Calculated properties

Calculations on Co3NiAl4 in Im-3m (at the lattice parameters of Co3PtAl4) with DFT (r2SCAN) yield a calculated energy band gap of 0.00 eV.